First-principles data

At the optB88-vdW//rev-vdW-DF2 level, the surface reaction Al(Me-amd)Cl2* ⟶ AlCl2* + Me-amd* on an Al-terminated NiAl(100) slab (Me-amd: N,N'-dimethylacetamidinate) (remark: this method puts whole depositions too far uphill) shows a reaction energy with each species adsorbed separately of 0.40 eV.
According to r²SCAN molecular dynamics, the sulfur recoil atom in WS2 (tungsten disulphide) (2H polytype, 3 W bonds, 150-atom cell, 0 K, lattice relaxed with r2SCAN+rVV10, recoil direction [0.7 0.3 -1 0.48], 31° from a bond, straight path passing 0.8 Å from the S atom 4.4 Å ahead, single trajectory, initial kinetic energy 56.3 eV) has a final N_vac(S) of 1, a final N_vac(W) of 0.00, a number of displaced atoms remaining (interstitial, off-site or antisite) of 1, a number of atoms that replaced another atom of the same element of 3 and a final PKA displacement of 6.7 Å.